Zn3Ru2OsF18 [P3] / SOGGA (remark: doubtful: the cell isn't fully relaxed) / net magnetization: 0.2 μ_B/atom
(101)-oriented CuSn4 surface [P4/nbm], film 6.4 angstroms in thickness / HSE06 (remark: doubtful: it includes the strain energy of another functional's geometry) / γ_surf: 0.4 J/m^2
Fe2RhNi9 [P4/mmm], neutral Rh vacancy defect (Vac_Rh), cell size N_atoms = 48 / PBEsol / average outward relaxation of the first-neighbor shell around the defect: -0.051 angstrom / greatest distance moved by any host atom: 0.064 angstrom
InBPSb [P3m1] / PBEsol / stiffness matrix element C44: 33.58 GPa / Poisson's ratio (Voigt–Reuss–Hill average): 0.246 / polycrystalline longitudinal sound velocity: 5.108 km s⁻¹ / transverse wave speed cT in a polycrystalline solid: 2.964 km s⁻¹ / Debye temperature from elastic constants: 352.3 K
GeSi2C2Sn [P1], neutral Sn on the Ge site (Sn_Ge), 24-atom cell, μi = μi(pure element) / optB88-vdW (remark: doubtful: it includes the strain energy of another functional's geometry) / formation enthalpy: 2.0 eV
Si6GeSn5 [Cm], neutral Ge on the Si site (Ge_Si) (site 3 of 6), 36-atom cell, μi = μi(pure element) / MACE-MPA-0 (machine-learned potential) / formation enthalpy: -0.2 eV
Ga5P2Sb3 [Imm2], (100) surface, 8.3 Å film / PBEsol+D3(BJ) / electron affinity χ: 3.9 eV
ordered ZrW0.5Mo1.5 [R-3m] / rSCAN / electronic density of states near the Fermi level (within about 0.4 eV): 0.549 states/eV per atom